DFT results

RPBE gives interstitial F in diamond-cubic Ge (space group Fd-3m) (at the measured lattice, charge -1, Td symmetry) (remark: the cell may be too small; may depend on the cell's size and k-points) an interatomic distance d_F–Ge from the defect F, averaged over 4 adjacent Ge atoms of 2.433 angstrom.